| crystal | symmetry | case | theory | remark | result |
|---|---|---|---|---|---|
| tetragonal Al3PSb2 | I-4m2 | under biaxial strain of +0.5% in the (110) plane | PBEsol | - | strain-induced change in total energy 0.349 meV per atom; mean in-plane stress σ_∥ (positive = tensile) 0.452 GPa |
| cubic InOSc3 | Pm-3m | - | PBEsol | - | mean atomic volume 17.0 Å³/atom |
| monoclinic AlIn2N4Sc | C2/m | - | PBEsol | - | transverse elastic wave velocity in the polycrystal 4.222 km/s; Θ_D (elastic) 624.3 K |
| monoclinic Cd4GeO8Sn | C2/m | - | r2SCAN+D3(BJ) | doubtful | m_h* (harmonic average over directions) 1.585 m₀ |